{"formula": "amorphous HfO2–Y2O3 (80.2 mol% HfO2, 19.8 mol% Y2O3)", "xc": "r2SCAN", "remark": "a learned potential made the glass", "static k value": 19.309}
{"formula": "amorphous GeO2–WO3–Ga2O3 (83.1 mol% GeO2, 14.4 mol% WO3, 2.6 mol% Ga2O3)", "xc": "r2SCAN", "remark": "a learned potential made the glass", "static k value": 6.643}
{"formula": "amorphous La52Al31Zr17 oxide", "xc": "r2SCAN", "remark": "a learned potential made the glass", "static k value": 19.982}
{"formula": "amorphous Hf58Si32Lu10 oxide", "xc": "r2SCAN", "remark": "a learned potential made the glass", "static k value": 12.134}